Computed values

compound & case & functional & mean distance from N to 2 C neighbours (for the defect's N) [Å] & bond length O-C (at the defect) [Å] & net spin moment [μB] \\
\hline
4H-silicon carbide & nearest-neighbor O_i–N_i pair, 4H host, defect with charge +1 and Cs point-group symmetry & DFT (r2SCAN) & 1.465 & 1.451 & 0 \\